Computed values

According to MACE-MPA-0 (machine-learned potential), TaTiS4 (space group Cmmm) has an energy of formation of -1.05 eV per atom.

At the GGA-PBEsol level, Co2VSi6 (space group P-3m1) shows an energy of formation of -0.42 eV per atom.

At the GGA-PBE level, AuInMn3O8 (space group Cm) (remark: doubtful: it includes the strain energy of another functional's geometry) shows an energy of formation of -1.35 eV per atom.

According to GGA-PBE, NbTa2C3 (space group C2/m) has an energy of formation of -0.65 eV per atom.